DFT results

PBEsol predicts that MgY2F8 (space group #12) (+1.5% uniaxial strain along [010]) has a calculated band gap of 7.27 eV.
TM predicts that Mg3Cu2Pb (space group #123) has a calculated band gap of 0.00 eV.